Simulation summary

According to r2SCAN+rVV10, a free-standing (001) film of 10 cation layers cut from rutile (P42/mnm) GeO2 (2×2 cell, with 4 HF taken up on each face per 78 Å² cell) (remark: not checked against measurements) has an average bond distance of surface fluorine coordinated by 1 cation of 1.72 angstrom, a mean Bader charge on surface fluorine atoms coordinated to 1 cation of -0.69 e, an average metal–fluorine bond distance for surface F bonded to 2 cations of 1.98 angstrom, an average q_Bader of surface F bound to 2 cations of -0.76 e, an average metal–oxygen bond distance for surface O bonded to 2 cations of 1.78 angstrom and an average q_Bader of surface O bound to 2 cations of -1.26 e.

According to r2SCAN+rVV10, a free-standing (001) film of 6 cation layers cut from monoclinic (P21/c) Hf0.5Zr0.5O2 (Hf and Zr in alternate planes, with 2 HF taken up on each face per 27 Å² cell) (remark: not checked against measurements; sensitive to the arrangement of H) has a mean bond length of F bound to 1 cation (at the face with the lower vacuum level) of 1.98 Å and a mean Bader charge of F bound to 1 cation (at the face with the lower vacuum level) of -0.74 e.